First-principles data

According to RPBE, Si at the symmetric Σ5 (310)[001] tilt GB in Mo (bcc) (1.27 solute atoms per nm²) (remark: the same calculation in r2SCAN missed its lab check) has a minimum segregation energy over all sites, relative to the most stable bulk Mo site (negative if bound) of -0.53 eV.